DFT results

| formula | symmetry | case | theory | calculated band gap [eV] |
|---|---|---|---|---|
| MoW$_{3}$ | I4/mmm | - | DFT-HSE06 | 0.0 |
| ZrTeHI | R3m | sheet, 1 layer | HSE06+D3(BJ) | 2.3 |
| Cs$_{2}$STe$_{2}$Zn$_{2}$ | C2/m | (110) surface plane, 8.2 Å film | HISS+SOC | 3.1 |
| Cu$_{4}$GaY$_{5}$ | P4/mmm | (110) surface plane, 9.7 Å film | DFT-HSE06 | 0.0 |